1. Ir4Sb3Te5 [R3]: r2SCAN shear modulus of elasticity 81 GPa, Young's modulus (Y) 202 GPa
2. Sr5Ir4As4Br2F4 [P4/nmm]: r2SCAN+rVV10 shear modulus of elasticity 40 GPa, Young's modulus (Y) 101 GPa